Calculations on a C atom (bonded to 3 H and C; one of 9 alike) of intact adsorbed Ta(NtBu)(NEt2)3 on clean Ru(0001) surface (surface concentration Γ = 0.63 nm⁻²) with r2SCAN ΔSCF on r2SCAN+rVV10 geometries (remark: not checked against measurements; a charge-transfer final state, so the main line may lie higher) yield a core-level C 1s binding-energy shift (relative to C bonded to 3 H and C in gaseous Ta(NtBu)(NEt2)3, a mean over 9 such atoms, after adding the adsorbate-free surface's work function) of 0.27 eV and a final-state (screening) part of the C 1s shift (relative to C bonded to 3 H and C in gaseous Ta(NtBu)(NEt2)3, a mean over 9 such atoms, after adding the adsorbate-free surface's work function) of -1.69 eV.
With HSE06 ΔSCF on r2SCAN+rVV10 geometries, we obtain for a C atom (bonded to H and 2 C) of intact adsorbed hexafluoroacetylacetone (enol) on am-Al2O3 with a surface F concentration of 7.2 at./nm² (surface concentration Γ = 0.90 nm⁻²) (remark: not checked against measurements; one small patch, and a learned potential made the glass; the surface is metastable, as it has a lower form; less sure, as electrons probably drifted into a level that the hole pulls down) a C 1s binding energy minus that of C attached to H and 2 C in gas-phase hexafluoroacetylacetone of 0.17 eV.